Computed values

Calculations on a neutral Ag antisite on the Mn site in MnAg2MgO4 in P2/m (32 atoms/cell) with GGA-PBEsol (remark: doubtful: the moment doesn't fit the electron count, so bands are partly filled on this k-mesh) yield a net spin moment of the cell of 9.561 μB and a largest spin moment on one atom of 2.702 μB. With r²SCAN, we obtain for the (101) face of Ni2Ba3O6 in I4/mmm (11.4 Å thick film) a calculated band gap of 0.00 eV. With SCAN, we obtain for the (11-20) face of RhSrO6At in P312 (5.4 Å thick film) an electron affinity of 4.44 eV. With HSE, we obtain for Cr2FeSe4 in C2/m a calculated band gap of 0.75 eV. Calculations on Cu8Y3PrP8 in I4mm with GGA-PBEsol yield a density of states within about 0.4 eV of the Fermi level of 0.514 states/eV per atom, a spin polarisation near the Fermi level of 52.66 %, a largest spin moment on one atom of 1.997 μB and an energy of mixing from YCu2P2 and PrCu2P2 in the P4/nmm structure of -0.727 meV/atom. Calculations on the (10-10) surface of ZrIrP in P-62m (5.5 Å film) with r²SCAN yield a mean distance to the nearest neighbour of 2.486 Å, a distance between the film's outermost nuclei of 4.335 Å and a shortest distance between two atoms of 2.393 Å. Calculations on the (11-20) surface of CoNiAl6 in R3m (4.1 Å film) with r²SCAN yield a mean distance to the nearest neighbour of 2.567 Å, a distance between the film's outermost nuclei of 2.877 Å and a shortest distance between two atoms of 2.237 Å. With HSE, we obtain for the (10-10) face of Na6OTe2 in P-3m1 (11.8 Å thick film) a calculated band gap of 2.03 eV. Calculations on PdSi3P2 in P1 with PET-MAD-S 1.6 (machine-learned potential) yield a volume of 17.1 Å³/atom. With r²SCAN, we obtain for the (11-20) surface of CsLi2BiBr6 in R-3 (10.4 Å film) an electron affinity of 3.77 eV. With r²SCAN, we obtain for the (110) face of La2Mg3Sr in P4/mmm (11.3 Å thick film) a mean distance to the nearest neighbour of 3.379 Å, a distance between the film's outermost nuclei of 9.193 Å and a shortest distance between two atoms of 3.303 Å. With TM, we obtain for a neutral vacant Mo site in MoNb3N4 in P-6m2 (32-atom simulation cell, with respect to the elemental phases) (remark: doubtful: it includes the strain energy of another functional's geometry) a defect formation energy of -0.04 eV.